DFT results

Within r²SCAN+rVV10 with HSE06 band edges, N(Te) in ordered Mg0.25Hg0.5Cd0.25Te [I-42m] (remark: further charges may be stable) is found to have a transition level above valence band (+1/-1) of 0.03 eV and a transition level below conduction band (+1/-1) of 1.08 eV.
B(Si) in Ag10Si4O13 [P-1] (2i site at (0.22, 0.58, 0.75)) was studied in r²SCAN with HSE06 band edges (remark: further charges may be stable), where its transition level above valence band (0/-1) equals 0.77 eV and its transition level below conduction band (0/-1) equals 0.86 eV.
O(As) in Sr2Zn2As3 [C2/m] (4i site at (0.35, 0, 0.71)) was studied in r²SCAN with HSE06 band edges (remark: further charges may be stable), where its transition level above valence band (+1/-1) equals 0.60 eV and its transition level below conduction band (+1/-1) equals 0.06 eV.
Within r²SCAN with HSE06 band edges, N(Zn) in orthorhombic ZnGeN2 [Pna21] is found to have a transition level above valence band (+3/+2) of 0.27 eV, a transition level below conduction band (+3/+2) of 2.98 eV, a transition level above valence band (+2/+1) of 0.80 eV, a transition level below conduction band (+2/+1) of 2.45 eV, a transition level above valence band (+1/0) of 1.68 eV and a transition level below conduction band (+1/0) of 1.58 eV.
Li(Zn) in ZnAs2O4 [P21/c] was studied in DD-RSH-CAM (remark: further charges may be stable), where its transition level above valence band (0/-1) equals 1.64 eV and its transition level below conduction band (0/-1) equals 4.37 eV.
Li(i) in Rh2O3(II)-type In2O3 was studied in HSE, where its transition level above valence band (+1/0) equals 2.46 eV and its transition level below conduction band (+1/0) equals 0.01 eV.
Cr(i) in Si2ON2 [Cmc21] was studied in HSE (remark: further charges may be stable), where its transition level above valence band (-2/-3) equals 6.30 eV and its transition level below conduction band (-2/-3) equals 0.29 eV.
Within r²SCAN with HSE06 band edges, Vac(Pd) in BaPd(SO4)2 [C2/m] (remark: further charges may be stable) is found to have a transition level above valence band (-1/-2) of 2.71 eV and a transition level below conduction band (-1/-2) of 0.62 eV.
I on Se's site in BiRuSe [P21/c] was studied in r²SCAN with HSE06 band edges (remark: further charges may be stable), where its transition level above valence band (+1/0) equals 0.94 eV and its transition level below conduction band (+1/0) equals 0.01 eV.
A nearest-neighbor Mg(Ga)–Vac(P) pair in GaP was studied in r²SCAN, where its transition level above valence band (+2/0) equals 0.01 eV, its transition level above valence band (0/-1) equals 1.11 eV, its transition level above valence band (-1/-2) equals 1.35 eV and its transition level above valence band (-2/-3) equals 1.84 eV.
Zn(i) in beta-Ga2O3 was studied in HSE (remark: further charges may be stable), where its transition level above valence band (+2/+1) equals 4.09 eV, its transition level below conduction band (+2/+1) equals 0.12 eV, its transition level above valence band (+1/0) equals 4.18 eV and its transition level below conduction band (+1/0) equals 0.03 eV.
Within HSE, H(i) in α-AgGaO2 [R-3m] is found to have a transition level above valence band (+1/0) of 1.98 eV and a transition level below conduction band (+1/0) of 0.04 eV.
Within r²SCAN, a nearest-neighbor As(C)–Sn(C) pair in cubic diamond (C) (remark: As_C–Sn_C(0) may not be converged; As_C–Sn_C(-1) may not be converged; at or just beyond a band edge in HSE06) is found to have a transition level above valence band (0/-1) of 4.59 eV.
Within DD-RSH-CAM, W(Ta) in Ca4Ta2O9 [P21/c] (crystallographic site 4e, x/a = 0.33, y/b = 0.51, z/c = 0.16) (remark: further charges may be stable) is found to have a transition level above valence band (+1/0) of 4.60 eV, a transition level below conduction band (+1/0) of 2.45 eV, a transition level above valence band (0/-1) of 5.32 eV, a transition level below conduction band (0/-1) of 1.72 eV, a transition level above valence band (-1/-2) of 5.95 eV and a transition level below conduction band (-1/-2) of 1.09 eV.
Ca(Na) in RbNaS [P4/nmm] was studied in r²SCAN+rVV10 with HSE06 band edges (remark: further charges may be stable), where its transition level above valence band (+1/0) equals 3.39 eV and its transition level below conduction band (+1/0) equals 0.08 eV.
Within r²SCAN with HSE06 band edges, Cl(O) in In(SeO3)(OH) [P-1] (2i site at (0.35, 0.88, 0.31)) is found to have a transition level above valence band (+1/0) of 3.15 eV, a transition level below conduction band (+1/0) of 2.02 eV, a transition level above valence band (0/-1) of 3.21 eV and a transition level below conduction band (0/-1) of 1.95 eV.
Interstitial H in Zn3P2S8 [P-4n2] was studied in HSE, where its transition level above valence band (+1/-1) equals 2.03 eV and its transition level below conduction band (+1/-1) equals 1.43 eV.
Te(Al) in BaAl2Te4 [P4/nbm] (2d site at (0.75, 0.25, 0.5)) was studied in r²SCAN+rVV10 with HSE06 band edges, where its transition level above valence band (-1/-2) equals 1.95 eV and its transition level below conduction band (-1/-2) equals 0.30 eV.
Within HSE, Ti on Hf's site next to Y on Hf's site in HfO2 [Pca21] is found to have a transition level above valence band (0/-1) of 0.72 eV, a transition level below conduction band (0/-1) of 5.36 eV, a transition level above valence band (-1/-2) of 3.97 eV, a transition level below conduction band (-1/-2) of 2.11 eV, a transition level above valence band (-2/-3) of 5.42 eV and a transition level below conduction band (-2/-3) of 0.66 eV.
A Co-on-Nd substitution in TlNdS2 [R-3m] was studied in r²SCAN+rVV10 with HSE06 band edges (remark: further charges may be stable; 4f levels left out), where its transition level above valence band (-1/-2) equals 0.98 eV and its transition level below conduction band (-1/-2) equals 1.18 eV.
Within HSE, interstitial H in AgAlO2 [Pna21] is found to have a transition level above valence band (+1/0) of 2.32 eV and a transition level below conduction band (+1/0) of 0.07 eV.
Interstitial Ga in Ga3AlO6 [R-3] was studied in r²SCAN with HSE06 band edges (remark: further charges may be stable), where its transition level above valence band (+3/+1) equals 4.80 eV and its transition level below conduction band (+3/+1) equals 0.47 eV.
Bi(Ge) in BGO (Bi4Ge3O12) was studied in HSE, where its transition level above valence band (-1/-3) equals 3.72 eV and its transition level below conduction band (-1/-3) equals 1.24 eV.
Si(Al) in AlPS4 [P-42c] was studied in HSE, where its transition level above valence band (+1/0) equals 2.40 eV, its transition level below conduction band (+1/0) equals 1.32 eV, its transition level above valence band (0/-1) equals 3.19 eV and its transition level below conduction band (0/-1) equals 0.54 eV.